Calculated properties

r²SCAN gives Cu segregated at the Σ5 (210)[001] symmetric tilt grain boundary in fcc Al (one solute per 0.89 nm² of GB, occupying the Al site that is most compressed) (remark: this method missed its lab check) a segregation energy relative to a substitutional site in bulk Al (negative = favorable segregation) of 0.00 eV.